Computed values

tetragonal Ni<sub>2</sub>CoGe in #123 | AM05 | net moment: 0.15 μB per atom
LiCaFeO3 in C2 | r2SCAN0 | net moment: 0.00 μB per atom
monoclinic Ni<sub>2</sub>FePt<sub>2</sub>Si<sub>2</sub> in #12, magnetic ordering: 120° spiral | PBEsol | net moment: 0.00 μB per atom
Ba2Ni3O5 in Immm, on the lattice of Ba2Cu3O5 | PBEsol (remark: doubtful: two programs disagree under PBEsol) | net moment: 0.20 μB per atom
Fe6GaSn in P-6m2, on the lattice of Fe6GaGe | PBEsol | net moment: 1.54 μB per atom
MnAl4 in I4/m | r2SCAN | net moment: 0.48 μB per atom
trigonal Sn<sub>2</sub>Co<sub>4</sub>Fe<sub>3</sub> in #164, with the lattice vectors of Fe<sub>3</sub>Co<sub>4</sub>Ge<sub>2</sub> | HISS | net moment: 1.60 μB per atom
tetragonal PtNiFe<sub>6</sub>N<sub>2</sub> in #123, P4/mmm chemical order, 67% hetero-pairs | PBEsol | net moment: 1.55 μB per atom
FeRhNi2 in P4/mmm | WC | net moment: 1.21 μB per atom
CrCoS<sub>2</sub>Br<sub>2</sub>, 2D sheet, -2% uniaxial strain along the shortest lattice vector | LDA | net moment: 0.50 μB per atom
KPrS2 in R-3m, -1.6% biaxial strain in the (0001) plane | PBEsol | net moment: 0.50 μB per atom
rhombohedral NdKO<sub>2</sub> in #166, biaxially strained by +1.5% in the (10-10) plane, cell otherwise fixed | r2SCAN | net moment: 0.75 μB per atom